First-principles data

## amorphous SiO2 with 4.1 OH/nm², reaction O-H* + O-Cu(acac)* → (O)2Cu* + Hacac (later ligand exchange; following O-H* + Cu(acac)2 → O-Cu(acac)* + Hacac; the grafted Cu is bonded to one O and one OH of the surface), 1.45 nm² cell
r2SCAN+rVV10 results
remark: one patch of a glass that a learned potential made
TS distance between the H and O atoms that become bonded: 1.23 Å
TS distance between the Cu and O atoms that become bonded: 2.01 Å
TS bond length of the O–H bond that is cleaved: 1.16 Å
R(Cu-O) in the transition-state geometry, shorter of the two bonds broken: 1.90 Å
TS bond length of the longer of the two Cu–O bonds that are cleaved: 2.75 Å
lower bound on the imaginary frequency of the transition state: 218 cm-1